Crystal & Space group & Case & Method & Remark & Decomposition energy per N₂ released [eV per molecule] \\
\hline
Ti₄N₅ & I4/m & species: N2, start: crystal & r2SCAN & the crystal is unstable & -0.03 \\